First-principles data

NaY2AgSe4 [P2/m] by TASK -> hole effective mass (harmonic mean over directions) 0.605 m_e